| crystal | system | theory | remark | log10 of the uptake rate ratio of Mo(110) to Si₃N₄ at 250 °C |
|---|---|---|---|---|
| bare Mo(110) versus amorphous Si₃N₄ with 4.3 NH₂ and 4.3 NH per nm² | initial uptake of MoO2Cl2 after the inhibitor butanoic acid (100 Pa; a full layer wherever it stays), precursor at 10 Pa | transition-state theory on rev-vdW-DF2//r2SCAN+rVV10 (no better than guessing on published processes) | this method missed its lab check on sticking probabilities; first steps on ideal surfaces, not a film's selectivity; one patch of a glass that a learned potential made; the slab has a lower form; this approach missed its lab check on selectivity | 6.6 |